First-principles data

Formula; Case; Method; Length of the shortest adsorbate-to-surface N-Ge bond [Å]; Largest change in Si–N bond distance upon adsorption [Å]; Largest change in C–N bond distance upon adsorption [Å]; Largest change in Si–H bond distance upon adsorption [Å]
SiH2(NEt2)2 adsorbed on bare Ge(100), with buckled dimers (p(2×2)); non-dissociative adsorption, θ = 0.39 nm⁻²; r²SCAN+rVV10; 2.13; 0.133; 0.046; -0.016